Simulation summary

A defect pair of aluminum-site beryllium and aluminum-site titanium in AlN (charge -1, spin 1/2, about Cs symmetry, nucleus: Al with 4 N at 1.88 to 1.90 Å, 2.94 Å from the atom with the most spin, mean of 2 alike) was studied in r2SCAN on HSE06 geometries (remark: the isotropic part lacks core polarization), where its ²⁷Al isotropic hyperfine coupling constant equals 15.0 MHz and its ²⁷Al anisotropic hyperfine constant b (A∥ = a + 2b) equals 0.54 MHz.
Within HSE06, aluminum-site sodium in sapphire (Al₂O₃) (charge -1, spin 1/2, about C1 symmetry, nucleus: Al with 6 O at 1.84 to 2.01 Å, 1.87 Å from the atom with the most spin) (remark: the isotropic part lacks core polarization) is found to have a ²⁷Al isotropic hyperfine coupling constant of -16.8 MHz and a ²⁷Al anisotropic hyperfine constant b (A∥ = a + 2b) of 1.06 MHz.